DFT results

We ran r2SCAN on NaSr$_2$ReO$_6$ [I4/m] and found that its crystal density is 6.02 g/cm^3, its energy relative to competing phases is 16 meV/atom and its cohesive energy per atom is 5.44 eV atom⁻¹. We ran r2SCAN+rVV10 on Sr$_2$Pt [R$\bar{3}$m] and found that its ΔE$_f$ is -0.62 eV atom⁻¹. We ran r2SCAN+rVV10 on YHF [R$\bar{3}$m] and found that its magnetization M is 0.00 μB/atom. We ran optB86b-vdW on PbSb$_2$Te$_4$ [R$\bar{3}$m] and found that its crystal density is 6.95 g/cm^3 and its energy relative to competing phases is -9 meV/atom. When CsK$_2$InP$_2$ [Ibam] is calculated with r2SCAN+rVV10, the ΔE$_f$ is -0.50 eV atom⁻¹. We ran PBEsol on ZnSc$_2$Te$_5$ [P3m1] and found that its volume is 28.7 Å³ per atom. When TlLa$_5$Te$_8$ [I$\bar{4}$] is calculated with HSE06, the theoretical min. direct gap is 1.90 eV. When βII-lithium orthovanadate is calculated with r2SCAN, the maximum thickness-extensional electromechanical coupling k_t² is 7.1 %, the maximum longitudinal piezoelectric coefficient d$_{33}$ is 10.7 pC/N, the maximum longitudinal piezoelectric constant e$_{33}$ is 0.71 C m⁻², the largest thin-film transverse piezoelectric coefficient e31,f is 0.64 C m⁻², the piezoelectric voltage coefficient g$_{33}$ along the direction of its maximum is 144.0 mV m/N and the maximum piezoelectric energy-harvesting FOM (e$_{31}$,f)²/(ε_0ε_r) is 5.9 GPa. When InBO2 [R-3m] is calculated with r2SCAN, the ΔE$_f$ is -1.99 eV atom⁻¹. We ran r2SCAN on K$_2$SiAs$_2$ [Ibam] and found that its theoretical band gap is 1.33 eV. We ran HSE06 on Cs$_4$NaBiSe [R3m] and found that its ΔE$_f$ is -0.72 eV atom⁻¹. We ran r2SCAN on InCrGeS$_4$ [P2/m] and found that its electron effective mass m* is 1.37 m_0. Experiment gives GeSb2Te4 (R-3m) a formation enthalpy of -79.14 kJ/mol (layered tetradymite-like, 298 K, silver-saturated, extrapolated from 455-505 K, EMF of galvanic cells). We ran r2SCAN+D4 on hexagonal GeSb2Te4 [R-3m] and found that its ΔE$_f$ is -0.10 eV atom⁻¹. When Nb4WRe2Ru [I4/mmm] is calculated with r2SCAN, the magnetization M is 0.00 μB/atom. We ran PBEsol on Na2Pt [P6/mmm] and found that its electrical resistivity due to phonon scattering at room temperature along the least resistive direction is 4.37 μΩ-cm, its resistivity anisotropy ρ$_{max}$/ρ$_{min}$ is 3.69, its electron-phonon resistivity at 77 K in the Ziman approximation is 1.89 μΩ-cm, its phonon-limited temperature coefficient of resistivity α (300 K) is 0.34 % per K, its Drude relaxation time at room temperature is 21.7 fs and its DFT-PBEsol intraband plasma frequency is 5.15 eV. When BaMg2Cu2 [I4/mmm] is calculated with r2SCAN, the magnetization M is 0.00 μB/atom. We ran LDA on PdBe$_{12}$ [I4/mmm] (compare: mixture) and found that its V$_0$ (LDA) is 8.08 Å³ per atom and its LDA-calculated formation enthalpy ΔH$_f$ at 0 K is -0.066 eV atom⁻¹. We ran optB86b-vdW on PtIrSe4 [P2/m] and found that its crystal density is 9.62 g/cm^3, its energy relative to competing phases is 5 meV/atom and its electronic DOS g(E$_F$) is 0.28 per eV per atom. When LiCuZrS3 [Cmc21] is calculated with HSE06, the theoretical band gap is 1.42 eV. We ran r2SCAN+rVV10 on Rb2CuRhBr6 [I4/m] (remark: without LO-TO splitting) and found that its highest phonon wavenumber at q = 0 (without LO–TO splitting) is 223 cm^-1. When HfMo$_2$B$_3$ [Cmcm] is calculated with r2SCAN, the magnetization M is 0.00 μB/atom. When BaAg$_2$S$_2$ [P$\bar{3}$m1] is calculated with r2SCAN, from the elastic constants, the polycrystalline longitudinal sound velocity is 3.77 km s⁻¹, the shear-wave speed in the polycrystal is 1.85 km s⁻¹ and the Debye temperature θ$_D$ calculated from elastic constants is 212 K. We ran isotropic Eliashberg theory in PBEsol on ZrTcGa [Imma] and found that its isotropic Eliashberg T$_c$ is 0.7 K. We ran r2SCAN+rVV10 with independent particles and r2SCAN+rVV10's gap on Ag$_2$BaSe$_2$ [P$\bar{3}$m1] and found that its electronic contribution to the relative permittivity at the independent-particle level is 7.58 and its polarization-dependent absorption edge shift is 0.15 eV. We ran r2SCAN+rVV10 on Ti$_2$Ga$_3$ [P4/m] and found that its magnetization M is 0.00 μB/atom. We ran r2SCAN on Ca2HfO4 [Pbam] and found that its crystal density is 5.84 g/cm^3, its energy relative to competing phases is 3 meV/atom and its cohesive energy per atom is 6.65 eV atom⁻¹. We ran r2SCAN on GeNbTe [Immm] and found that its ΔE$_f$ is -0.40 eV atom⁻¹. We ran r2SCAN+rVV10 on NbS$_2$ICl [P$\bar{1}$] and found that its ΔE$_f$ is -1.02 eV atom⁻¹. We ran self-consistent phonons (a learned potential corrected by PBEsol, on DFT's structure as the potential relaxed it when warm) on Cs2ThI6 [Fm-3m] (temperature: 300) and found that its static ω$_{min}$ in the superlattice (300 K, SCPH, PBEsol-corrected MLIP) is -8 cm^-1, its static ω$_{min}$ of the cell-doubling modes (SCPH, 300 K, PBEsol-corrected potential) is -8 cm^-1, its static frequency ω of the lowest-lying q = 0 optical phonon at room temperature by SCPH on a PBEsol-corrected potential is -8 cm^-1 and its anharmonicity measure σ^A at room temperature (SCPH, structure relaxed with a PBEsol-corrected MLIP) is 0.39. When CsKAs$_3$ [Fmmm] is calculated with r2SCAN, the ΔE$_f$ is -0.56 eV atom⁻¹. We ran r2SCAN+rVV10 on KNaNb$_2$O$_6$ (KNN) [R3] and found that its maximum thickness-shear mode (TSM) coupling k² is 84.3 %. When Ba$_2$ZnH$_2$ [I4/mmm] is calculated with r2SCAN+rVV10, the volume is 26.4 Å³ per atom.